{"formula": "AlGa2N3", "sg": "Imm2", "xc": "DFT-r2SCAN", "density [g/cm^3]": 5.206, "average nearest-neighbor distance [Å]": 1.907, "cell length a [Å]": 3.154, "length of lattice vector b [Å]": 9.462, "lattice parameter c [Å]": 4.456, "⟨dNN⟩ (Ga site, 4-fold coordination) [Å]": 1.952}
{"formula": "w-boron nitride", "case": "under +3.38% shear between [1-100] and [11-20]", "xc": "r2SCAN+D4", "ε(0)": 6.8, "measured": "unstrained BN (phase not stated): static permittivity = 4.2 (ceramic, 298 K, at 1 MHz)"}
{"formula": "carbon dioxide", "sg": "R-3c", "case": "at a pressure of 3 GPa", "xc": "HSE06+D3(BJ)", "calculated Eg [eV]": 8.71}
{"formula": "Zr3C2As", "sg": "P6_3/mmc", "xc": "DFT-r2SCAN", "heat of formation [eV/atom]": -1.16}